DFT results

rVV10 run on Pt₂SSeSnTe₄ [Cm], +4.5% shear strain between [001] and [010] finished: density of states within about 0.2 eV of the Fermi level = 0.308 states/eV per atom, energy relative to the unstrained cell = 2.369 meV/atom, shear stress = 0.636 GPa
revTPSS run on Co₅IrMo₂ [Amm2] finished: density of states within about 0.2 eV of the Fermi level = 0.695 states/eV per atom, spin polarisation near the Fermi level = 7.62 %, largest spin moment on one atom = 0.857 μB
EV93 run on Mn3Ge [P63/mmc], +1.6% uniaxial strain along [1-100] finished: density of states within about 0.2 eV of the Fermi level = 0.851 states/eV per atom, spin polarisation near the Fermi level = 9.70 %, largest spin moment on one atom = 1.654 μB; vs experiment: unstrained Mn3Ge (hexagonal, P63/mmc): ordered moment = 2 μB (for Mn, neutron diffraction)
mBEEF run on MgHf2Ni4Al [P-3m1] finished: density of states within about 0.2 eV of the Fermi level = 0.601 states/eV per atom
WC run on Hf2PtNiSi4 [Pm] finished: density of states within about 0.2 eV of the Fermi level = 0.279 states/eV per atom
r2SCAN+D3(BJ) run on InTe-II, +2% uniaxial strain along [110] finished: density of states within about 0.2 eV of the Fermi level = 0.457 states/eV per atom, mean Fermi velocity = 9.816 10⁵ m/s, energy relative to the unstrained cell = 1.523 meV/atom, uniaxial stress, positive in tension = 0.842 GPa
GGA-PBEsol run on GaPt₄Y₄ [C2/m] finished: density of states within about 0.2 eV of the Fermi level = 0.643 states/eV per atom, shear modulus (Hill average) = 28.27 GPa, Young's modulus (Hill average) = 78.34 GPa, Poisson's ratio (Hill average) = 0.386, longitudinal speed of sound in a polycrystal = 3.789 km/s, transverse speed of sound in a polycrystal = 1.635 km/s
HSE run on Mo₄TaW₄ [I4/mmm] finished: density of states within about 0.2 eV of the Fermi level = 0.358 states/eV per atom